Relaxed structures from a DFT study of PF2 adsorbed on Co/Si-terminated CoSi2(110)

They can include metastable forms and reference structures, such as a clean host or a free molecule. Learned potentials proposed many of the starting structures, and made any amorphous part.

A slab (Co30F2PSi60), relaxed in rev-vdW-DF2 with the first 54 atoms held:
93
Lattice="11.3475 0 0 -3.7825 10.6985 0 0 0 22.5" pbc="T T F"
Co 0 0 6
Si 6.935 0.446 6
Si 9.456 1.337 6
Co 5.043 1.783 6
Si 0.63 2.229 6
Si 3.152 3.12 6
Co -1.261 3.566 6
Si 5.674 4.012 6
Si 8.195 4.904 6
Co 3.783 5.349 6
Si -0.63 5.795 6
Si 1.891 6.687 6
Co -2.522 7.132 6
Si 4.413 7.578 6
Si 6.935 8.47 6
Co 2.522 8.915 6
Si -1.891 9.361 6
Si 0.63 10.253 6
Si 1.261 0.446 7.891
Co 8.195 0.892 7.891
Si 3.783 1.337 7.891
Si 6.304 2.229 7.891
Co 1.891 2.675 7.891
Si 8.826 3.12 7.891
Si 0 4.012 7.891
Co 6.935 4.458 7.891
Si 2.522 4.904 7.891
Si 5.043 5.795 7.891
Co 0.63 6.241 7.891
Si 7.565 6.687 7.891
Si -1.261 7.578 7.891
Co 5.674 8.024 7.891
Si 1.261 8.47 7.891
Si 3.782 9.361 7.891
Co -0.63 9.807 7.891
Si 6.304 10.253 7.891
Co 0 0 9.783
Si 6.935 0.446 9.783
Si 9.456 1.337 9.783
Co 5.043 1.783 9.783
Si 0.63 2.229 9.783
Si 3.152 3.12 9.783
Co -1.261 3.566 9.783
Si 5.674 4.012 9.783
Si 8.195 4.904 9.783
Co 3.783 5.349 9.783
Si -0.63 5.795 9.783
Si 1.891 6.687 9.783
Co -2.522 7.132 9.783
Si 4.413 7.578 9.783
Si 6.935 8.47 9.783
Co 2.522 8.915 9.783
Si -1.891 9.361 9.783
Si 0.63 10.253 9.783
Si 8.812 3.155 11.648
Co 6.919 4.474 11.641
Co 0.635 6.245 11.642
Co 5.667 8.028 11.604
Co -0.614 9.808 11.622
Si 1.254 0.401 11.712
Co 8.23 0.886 11.705
Si 3.797 1.332 11.696
Si 6.303 2.229 11.683
Co 1.865 2.644 11.687
Si -0.001 4.019 11.667
Si 2.521 4.888 11.685
Si 5.015 5.804 11.704
Si 7.575 6.697 11.68
Si -1.27 7.582 11.69
Si 1.277 8.477 11.699
Si 3.777 9.344 11.703
Si 6.343 10.247 11.745
Si 6.881 0.421 13.502
Si 0.546 2.132 13.512
Si 3.172 3.132 13.514
Co -1.258 3.585 13.511
Si 5.678 4.015 13.517
Si 8.204 4.923 13.524
Si -0.659 5.805 13.519
Si 1.885 6.67 13.517
Si 9.283 1.477 13.647
Co 5.041 1.782 13.561
Co 3.764 5.35 13.571
Co -2.531 7.167 13.567
Si 4.468 7.588 13.575
Si 6.843 8.338 13.55
Co 2.525 8.891 13.572
Si -1.741 9.351 13.588
Si 0.617 10.226 13.571
Co -3.697 10.514 13.683
P 10.221 0.254 15.324
F 5.484 9.969 16.143
F 10.591 1.195 16.558

A slab (Co30F2PSi60), relaxed in rev-vdW-DF2 with the first 54 atoms held:
93
Lattice="11.3475 0 0 -3.7825 10.6985 0 0 0 22.5" pbc="T T F"
Co 0 0 6
Si 6.935 0.446 6
Si 9.456 1.337 6
Co 5.043 1.783 6
Si 0.63 2.229 6
Si 3.152 3.12 6
Co -1.261 3.566 6
Si 5.674 4.012 6
Si 8.195 4.904 6
Co 3.783 5.349 6
Si -0.63 5.795 6
Si 1.891 6.687 6
Co -2.522 7.132 6
Si 4.413 7.578 6
Si 6.935 8.47 6
Co 2.522 8.915 6
Si -1.891 9.361 6
Si 0.63 10.253 6
Si 1.261 0.446 7.891
Co 8.195 0.892 7.891
Si 3.783 1.337 7.891
Si 6.304 2.229 7.891
Co 1.891 2.675 7.891
Si 8.826 3.12 7.891
Si 0 4.012 7.891
Co 6.935 4.458 7.891
Si 2.522 4.904 7.891
Si 5.043 5.795 7.891
Co 0.63 6.241 7.891
Si 7.565 6.687 7.891
Si -1.261 7.578 7.891
Co 5.674 8.024 7.891
Si 1.261 8.47 7.891
Si 3.782 9.361 7.891
Co -0.63 9.807 7.891
Si 6.304 10.253 7.891
Co 0 0 9.783
Si 6.935 0.446 9.783
Si 9.456 1.337 9.783
Co 5.043 1.783 9.783
Si 0.63 2.229 9.783
Si 3.152 3.12 9.783
Co -1.261 3.566 9.783
Si 5.674 4.012 9.783
Si 8.195 4.904 9.783
Co 3.783 5.349 9.783
Si -0.63 5.795 9.783
Si 1.891 6.687 9.783
Co -2.522 7.132 9.783
Si 4.413 7.578 9.783
Si 6.935 8.47 9.783
Co 2.522 8.915 9.783
Si -1.891 9.361 9.783
Si 0.63 10.253 9.783
Co 8.195 0.891 11.604
Co 6.955 4.452 11.616
Co 5.653 8.03 11.616
Si 1.241 0.436 11.699
Si 3.803 1.347 11.699
Si 6.3 2.228 11.697
Co 1.891 2.666 11.666
Si 8.819 3.11 11.671
Si -0.003 4.005 11.696
Si 2.534 4.894 11.699
Si 5.067 5.798 11.668
Co 0.631 6.241 11.742
Si 7.541 6.684 11.668
Si -1.273 7.588 11.699
Si 1.264 8.477 11.696
Si 3.789 9.372 11.671
Co -0.631 9.816 11.665
Si 6.308 10.254 11.697
Si 0.582 2.207 13.5
Si 3.2 3.13 13.5
Co 10.033 3.489 13.518
Co 3.889 5.319 13.518
Si -0.829 5.732 13.509
Si 2.09 6.75 13.509
Co 8.72 7.163 13.519
Co 2.575 8.993 13.519
Si -1.938 9.352 13.5
Si 0.677 10.274 13.5
Si 6.999 0.499 13.559
Si 9.392 1.284 13.559
Co 5.064 1.796 13.585
Si 5.774 4.013 13.561
Si 8.139 4.883 13.617
Si 4.469 7.599 13.617
Si 6.834 8.468 13.562
Co 7.545 10.686 13.585
P 0.632 6.237 15.171
F 1.023 5.102 16.219
F 0.246 7.361 16.233

A slab (Co30F2PSi60), relaxed in rev-vdW-DF2 with the first 54 atoms held:
93
Lattice="11.3475 0 0 -3.7825 10.6985 0 0 0 22.5" pbc="T T F"
Co 0 0 6
Si 6.935 0.446 6
Si 9.456 1.337 6
Co 5.043 1.783 6
Si 0.63 2.229 6
Si 3.152 3.12 6
Co -1.261 3.566 6
Si 5.674 4.012 6
Si 8.195 4.904 6
Co 3.783 5.349 6
Si -0.63 5.795 6
Si 1.891 6.687 6
Co -2.522 7.132 6
Si 4.413 7.578 6
Si 6.935 8.47 6
Co 2.522 8.915 6
Si -1.891 9.361 6
Si 0.63 10.253 6
Si 1.261 0.446 7.891
Co 8.195 0.892 7.891
Si 3.783 1.337 7.891
Si 6.304 2.229 7.891
Co 1.891 2.675 7.891
Si 8.826 3.12 7.891
Si 0 4.012 7.891
Co 6.935 4.458 7.891
Si 2.522 4.904 7.891
Si 5.043 5.795 7.891
Co 0.63 6.241 7.891
Si 7.565 6.687 7.891
Si -1.261 7.578 7.891
Co 5.674 8.024 7.891
Si 1.261 8.47 7.891
Si 3.782 9.361 7.891
Co -0.63 9.807 7.891
Si 6.304 10.253 7.891
Co 0 0 9.783
Si 6.935 0.446 9.783
Si 9.456 1.337 9.783
Co 5.043 1.783 9.783
Si 0.63 2.229 9.783
Si 3.152 3.12 9.783
Co -1.261 3.566 9.783
Si 5.674 4.012 9.783
Si 8.195 4.904 9.783
Co 3.783 5.349 9.783
Si -0.63 5.795 9.783
Si 1.891 6.687 9.783
Co -2.522 7.132 9.783
Si 4.413 7.578 9.783
Si 6.935 8.47 9.783
Co 2.522 8.915 9.783
Si -1.891 9.361 9.783
Si 0.63 10.253 9.783
Co 8.208 0.897 11.627
Co 6.93 4.445 11.614
Si 7.534 6.673 11.646
Co 5.666 8.034 11.611
Si 1.253 0.452 11.679
Si 3.799 1.338 11.688
Si 6.304 2.22 11.696
Co 1.9 2.678 11.678
Si 8.84 3.134 11.703
Si -0.005 4.004 11.679
Si 2.532 4.914 11.688
Si 5.037 5.799 11.695
Co 0.614 6.251 11.697
Si -1.304 7.568 11.703
Si 1.29 8.478 11.694
Si 3.785 9.372 11.692
Co -0.635 9.793 11.698
Si 6.326 10.254 11.705
Si 9.462 1.34 13.528
Si 0.588 2.222 13.53
Si 3.219 3.143 13.498
Si 1.955 6.716 13.471
Co 8.683 7.084 13.508
Si 0.699 10.269 13.471
Si 7.012 0.474 13.568
Co 5.07 1.779 13.574
Co -1.254 3.594 13.577
Si 5.725 4.028 13.552
Si 8.137 4.863 13.574
Co 3.802 5.369 13.569
Si -0.618 5.824 13.6
Si 4.488 7.616 13.572
Si 6.867 8.471 13.573
Co 2.573 8.937 13.572
Si -1.868 9.352 13.6
Co -3.755 10.691 13.578
P -0.686 7.783 15.035
F -1.919 7.349 16.011
F 0.277 8.12 16.298
